First-principles data

| Formula | Symmetry | Case | Functional | Remark | Result |
|---|---|---|---|---|---|
| Fe2PtNi | Cmmm | - | PBEsol | - | formation energy from the elements -0.11 eV atom⁻¹ |
| CuPtMn2 | F-43m | - | MACE-MPA-0 (machine-learned potential) | not the ground state | minimum optical phonon frequency ω_min at the Γ point (imaginary modes negative) 140.8 cm-1 |
| orthorhombic BiSrO2I | Cmcm | - | HSE06@PBE | - | theoretical minimum vertical band gap 4.244 eV |
| rhombohedral SnPb4S4Se | R3m | (11-20) biaxial strain, ε_∥ = -2.4%, ε_⊥ = 0 | PBE | - | average nearest-neighbor distance ⟨d_NN⟩ 2.921 Å; shortest Se nearest-neighbour distance 3.014 Å; longest Se bond length in the first coordination shell 3.046 Å |
| TaSi2CGe2 | Imm2 | - | PET-OMat-S (machine-learned potential) | - | Hill shear modulus 35.79 GPa; Hill Young's modulus E_H 96.28 GPa |
| monoclinic AlCu2ScO4 | C2/m | +6.75% shear deformation between [010] and [100] | PBEsol | - | energy difference ΔE with respect to the unstrained lattice 4.293 meV atom⁻¹; stress in shear 1.810 GPa |
| monoclinic Zn8S2Se3Te3 | Pm | (001)-plane biaxial strain: -3% | Stillinger-Weber (force field) | - | energy difference ΔE with respect to the unstrained lattice 25.68 meV atom⁻¹; direction-averaged in-plane stress σ_ip (positive for tension) -5.870 GPa |
| tetragonal ZnCdSeTe | I-4m2 | - | B3LYP | - | theoretical energy gap 1.42 eV |
| tetragonal AlRu2Ti | P4/mmm | [001] axis strained uniaxially by +3% | PBE | - | minimum optical phonon frequency ω_min at the Γ point (imaginary modes negative) 147.5 cm-1 |
| monoclinic SnMg2SiP4 | C2 | - | MACE-MPA-0 (machine-learned potential) | - | Hill shear modulus 27.44 GPa; Hill Young's modulus E_H 73.60 GPa; Voigt-Reuss-Hill Poisson ratio ν_VRH 0.341; longitudinal acoustic velocity (polycrystalline average) 6.296 km/s; shear sound speed (polycrystalline) 3.093 km/s; Θ_D (elastic) 363.1 K |
| Sc6Fe2Sn | Immm | - | PBE | - | formation energy from the elements -0.30 eV atom⁻¹ |
| anti-K2NiF4-type Ca4As2O | - | - | r2SCAN | - | Hill shear modulus 45.69 GPa; Hill Young's modulus E_H 110.2 GPa; elastic stiffness c11 138.8 GPa; elastic stiffness c12 21.96 GPa; elastic stiffness c13 30.38 GPa |